First-principles data

According to HSE06 on r²SCAN geometries, a Ga atom (bonded to 4 O; 3.37 Å from the defect) at interstitial H (charge -1; as a hydroxyl; nearest metals Ga at 2.3 Å, Zn at 2.4 Å, Zn at 2.6 Å, Zn at 2.7 Å and Zn at 2.9 Å) in a-Ga-Zn-O (cation ratio Ga:Zn = 1:1) (remark: such values missed their lab check; a learned potential made the glass; metals trap two of the electrons; the sign means little, as η is near 1) has a NQCC C_Q for Ga-71 of 8.8 MHz.
According to HSE06 on r²SCAN geometries, a Ga atom (bonded to 4 O; 2.02 Å from the defect) at an O vacancy (charge +2; the missing O was bonded to 3 Ga; nearest metals Ga at 2.0 Å, Ga at 2.5 Å, Ga at 3.1 Å, Ga at 3.5 Å and Ga at 3.5 Å) in a-Ga-Zn-O (cation ratio Ga:Zn = 2:1) (remark: such values missed their lab check; a learned potential made the glass; the sign means little, as η is near 1) has a NQCC C_Q for Ga-71 of -29.7 MHz.
At the HSE06 on r²SCAN geometries level, a Ga atom (bonded to 6 O at 1.91 to 2.15 Å) in a-In-Ga-O (cation ratio In:Ga = 1:2) (melt-quench model no. 7, without defects) (remark: such values missed their lab check; a learned potential made the glass) shows a NQCC C_Q for Ga-71 of 19.8 MHz.
At the LAK on r²SCAN geometries level, a Ga atom (bonded to 4 O; 3.65 Å from the defect) at an O vacancy (charge 0; the missing O was bonded to 1 In, 1 Ga and 2 Zn; nearest metals Zn at 1.7 Å, In at 1.7 Å, Zn at 1.8 Å, Ga at 2.4 Å and Ga at 3.6 Å) in amorphous phase of In-Ga-Zn-O with 1:4:1 cation stoichiometry (remark: such values missed their lab check; a learned potential made the glass) shows a NQCC C_Q for Ga-71 of 24.0 MHz.